arsenic dangling bond with three Ga neighbours plus an added F atom, near the interface of a HfO2 on GaAs(110) stack, 0.9 Å into the GaAs from interface 1, the upper (110) face of GaAs against HfO2 by r2SCAN meta-GGA (remark: one site in one model; the site was built around H, so may be tight; a lower structure may be missing; the passivant doesn't stay bonded at the defect; the defect moves or rebonds away from this site; not checked against measurements) → F dissociation energy to an interstitial site 6.7 Å into GaAs, EF at EV of GaAs (positive if bound) 2.00 eV, binding energy (positive if bound) relative to interstitial F 6.7 Å into the GaAs, Fermi level at mid-gap of GaAs 2.00 eV, Eb (positive = bound) vs. F_i at 6.7 Å depth in GaAs, EF = E_CBM of GaAs 2.00 eV